Calculations on V_Sr× (16-fold site) in GaPd₂Sr (R3̄m) (pure-element reservoirs, 48-atom supercell) with r²SCAN-L (remark: doubtful: it includes the strain energy of another functional's geometry) yield a formation enthalpy of 1.44 eV.

With PBEsol, we obtain for V_Ta× in N₃Nb₂Ta (P3̄m1) (pure-element reservoirs, 48-atom supercell) a formation enthalpy of 1.70 eV.

With LDA, we obtain for V_O× in AsBaO₆Sb (P312) (pure-element reservoirs, 27-atom supercell) (remark: doubtful: it includes the strain energy of another functional's geometry) a formation enthalpy of 3.44 eV.

With PET-OMat-S (machine-learned potential), we obtain for Mg_In× in In₂Mg (I4/mmm) (27-atom supercell, Mg-rich conditions) a formation enthalpy of -0.16 eV.

Calculations on V_Sc× in rock salt NSc (Fm3̄m) (32-atom supercell, N-rich conditions) with PET-MAD-S 1.6 (machine-learned potential) yield a formation enthalpy of 4.32 eV.

Calculations on Oᵢ× in Si₂Ta₃ (P4/mbm) (30-atom supercell, Si-rich conditions) with PBEsol yield a formation enthalpy of -1.73 eV.

Calculations on V_Ta× in LiO₆Sr₃Ta (R3̄c) (pure-element reservoirs, 44-atom supercell) with MACE-MPA-0 (machine-learned potential) yield a formation enthalpy of 15.27 eV.

With LDA, we obtain for Oᵢ× in Cd₂SSe (R3m) (pure-element reservoirs, 48-atom supercell) (remark: doubtful: it includes the strain energy of another functional's geometry) a formation enthalpy of -0.65 eV.

Calculations on a neutral Au vacancy (4-fold site) in Ba2Au3Sn4Ge (P-4m2) (30-atom cell, from the pure elements) with SCAN+rVV10 (remark: doubtful: it includes the strain energy of another functional's geometry) yield a formation enthalpy of 1.32 eV.

Calculations on S_As× in a sheet of AsMnS₄ (pure-element reservoirs, 36-atom supercell) with HSE06 (remark: doubtful: it includes the strain energy of another functional's geometry) yield a formation enthalpy of 1.84 eV.

Calculations on V_Al× (site 1 of 2) in AgAl₄Ti₅ (P4/mmm) (pure-element reservoirs, 40-atom supercell) with r2SCAN yield a formation enthalpy of 3.11 eV.

Calculations on Nᵢ× in Ge₃La₃Sc₂ (P6₃/mcm) (pure-element reservoirs, 32-atom supercell) with r2SCAN yield a formation enthalpy of -3.23 eV.